Computed values

According to r²SCAN, tetragonal Sc₅Au₄Al (#123) has a ΔH_f of -0.78 eV/atom. According to r²SCAN, tetragonal Sc₂Pd₉Sn (#123) has a ΔH_f of -0.75 eV/atom. At the r²SCAN level, monoclinic NaLuAs₂O₇ (#5) shows a ΔH_f of -2.15 eV/atom. According to r²SCAN, Ti9Fe2Ru18B8 (P4/mbm) has a ΔH_f of -0.60 eV/atom.